Computed values

[PET-OMAD-S (machine-learned potential)] CdMg4S2Se3 (Imm2): formation energy from the elements = -1.15 eV atom⁻¹
[DFT-LDA] CoPtPdSi₃ (P4mm, No. 99): formation energy from the elements = -0.37 eV atom⁻¹
[PET-OMat-S (machine-learned potential)] Ti₂RhAl₅ (C2/m, No. 12): formation energy from the elements = -0.41 eV atom⁻¹
[r2SCAN meta-GGA] MoPt₃ (P6₃/mmc, No. 194): formation energy from the elements = -0.25 eV atom⁻¹
[DFT-LDA] Ag3MnF7 (Cm) (remark: doubtful: it includes the strain energy of another functional's geometry): formation energy from the elements = -1.71 eV atom⁻¹
[HSE06+D3(BJ)] Al₂P₄N₃As₃ (Amm2, No. 38) (remark: doubtful: it includes the strain energy of another functional's geometry): formation energy from the elements = 0.17 eV atom⁻¹
[DFT (PBEsol)] Tm₃PbC (Pm3̄m, No. 221): formation energy from the elements = -0.50 eV atom⁻¹
[MACE-MPA-0 (machine-learned potential)] PbH₄O₂Br₂ (C2/m, No. 12) (remark: doubtful: it relaxed to a cell whose proportions differ from the given one's by over 8%): formation energy from the elements = -1.14 eV atom⁻¹
[DFT-LDA] CoAgSn6 (R-3): formation energy from the elements = 0.12 eV atom⁻¹
[r2SCAN meta-GGA] RuCo₅Cu₂ (P6̄m2, No. 187) (remark: doubtful: it includes the strain energy of another functional's geometry): formation energy from the elements = 0.14 eV atom⁻¹
[MACE-MPA-0 (machine-learned potential)] VSi (P213): formation energy from the elements = -0.43 eV atom⁻¹
[PET-OMat-S (machine-learned potential)] ZnGeSi2N4 (I-4): formation energy from the elements = -0.48 eV atom⁻¹
[PET-OMat-S+D3(BJ) (machine-learned potential)] Al₄AsSb₃ (Pc, No. 7): formation energy from the elements = -0.13 eV atom⁻¹
[r2SCAN meta-GGA] Fe₆IrGa (R3̄m, No. 166): formation energy from the elements = -0.12 eV atom⁻¹
[DFT (PBEsol)] Rh₃Ni (P6₃/mmc, No. 194) (remark: doubtful): formation energy from the elements = 0.07 eV atom⁻¹
[r2SCAN+D3(BJ)] Se₂F (C2/m, No. 12): formation energy from the elements = -0.57 eV atom⁻¹
[DFT (PBEsol)] Au₂ZnO₄ (Fd3̄m, No. 227): formation energy from the elements = -0.11 eV atom⁻¹
[PBEsol+D3(BJ)] Mg₂Al₂Se₃Te₂ (P3̄m1, No. 164) (remark: doubtful: it includes the strain energy of another functional's geometry): formation energy from the elements = -0.81 eV atom⁻¹
[MACE-MPA-0 (machine-learned potential)] Sn₂HgZnS₄ (R3m, No. 160): formation energy from the elements = -0.33 eV atom⁻¹
[DFT-LDA] MnPtPdNi₅ (P4/mmm, No. 123): formation energy from the elements = 0.01 eV atom⁻¹
[DFT (PBEsol)] Sr4Al6O12Te (I-43m): formation energy from the elements = -2.94 eV atom⁻¹
[PET-OMAD-S (machine-learned potential)] Al₄P₃Bi (I4̄2m, No. 121): formation energy from the elements = -0.34 eV atom⁻¹
[DFT (PBEsol)] Zn₄PbTe₅ (R3̄m, No. 166): formation energy from the elements = -0.19 eV atom⁻¹
[DFT (PBEsol)] PbBi₂O₆ (P3̄1m, No. 162): formation energy from the elements = -0.90 eV atom⁻¹